First-principles data

the gas-phase reaction Zr(NH2)(OMe)3 → Zr(OMe)3 + NH2 | PBE0-D3(BJ) | r(Zr-N), leaving ligand, reactant geometry 2.052 Å | total WMBO to the leaving ligand 0.98 | inverse compliance constant of the breaking bond 287 N/m | sum of Bader atomic charges over the leaving ligand in the reactant -0.63 e | electronic dissociation energy to unrelaxed fragments 432 kJ mol⁻¹
gas-phase reaction ZrF4(NMe3) → ZrF4 + NMe3 | PBE0-D3(BJ) | r(Zr-N), leaving ligand, reactant geometry 2.464 Å | total WMBO to the leaving ligand 0.26 | inverse compliance constant of the breaking bond 81 N/m | sum of Bader atomic charges over the leaving ligand in the reactant 0.10 e | electronic dissociation energy to unrelaxed fragments 139 kJ mol⁻¹
gas-phase reaction ZrCp2(NH2)2 → ZrCp2(NH2) + NH2 | PBE0-D3(BJ) | r(Zr-N), leaving ligand, reactant geometry 2.080 Å | total WMBO to the leaving ligand 0.96 | inverse compliance constant of the breaking bond 248 N/m | sum of Bader atomic charges over the leaving ligand in the reactant -0.62 e | electronic dissociation energy to unrelaxed fragments 381 kJ mol⁻¹
gas-phase reaction Zr(NEt2)(OMe)3 → Zr(OMe)3 + NEt2 | PBE0-D3(BJ) | r(Zr-N), leaving ligand, reactant geometry 2.046 Å | total WMBO to the leaving ligand 0.92 | inverse compliance constant of the breaking bond 282 N/m | sum of Bader atomic charges over the leaving ligand in the reactant -0.58 e | electronic dissociation energy to unrelaxed fragments 384 kJ mol⁻¹
gas-phase reaction ZrF4(NCMe) → ZrF4 + MeCN, NCMe: acetonitrile | PBE0-D3(BJ) | r(Zr-N), leaving ligand, reactant geometry 2.448 Å | total WMBO to the leaving ligand 0.26 | inverse compliance constant of the breaking bond 66 N/m | sum of Bader atomic charges over the leaving ligand in the reactant 0.06 e | electronic dissociation energy to unrelaxed fragments 95 kJ mol⁻¹